r2SCAN+rVV10 predicts that Sn2Tl2S5 (C2/c) has an energy change ΔE on giving off solid S of 0.52 eV/atom and a mass of sulfur liberated in step 1 relative to initial sample mass of 3.0 %. hybrid DFT (HSE06) predicts that ZrTh2O6 (Cm) has a net spin moment of 0.00 μB per atom. hybrid DFT (HSE06) predicts that TlCs2F5 (P4/mmm) has a net spin moment of 0.00 μB per atom. DFT (r2SCAN) predicts that ZnKSb (P63/mmc) has a mass per unit volume of 4.02 g/cc and a formation energy with respect to competing phases of -106 meV atom⁻¹. DFT (r2SCAN) gives aluminium thiophosphate (P-42c) an ε∞ (r2SCAN) of 4.14. HSEsol gives ZrIn2Br6 (Fm-3m) a formation energy from the elements of -1.19 eV/atom. r2SCAN+rVV10 predicts that Tl3SbTeSe2 (Cm) has a compression modulus of 22 GPa. DFT (r2SCAN) predicts that Li2C3Se (P-3m1) has a formation energy from the elements of -0.66 eV/atom. DFT (r2SCAN) gives RhCu3K2O6 (R-3m) a V/N of 15.6 Å3/atom. r2SCAN+rVV10 gives MgCs3Cl5 (I4/mcm) a V/N of 33.8 Å3/atom. r2SCAN+rVV10 gives Hf2IBr3 (Pmn21) a V/N of 27.0 Å3/atom. PBE0 gives KSeF5 (I4mm) a V/N of 26.0 Å3/atom.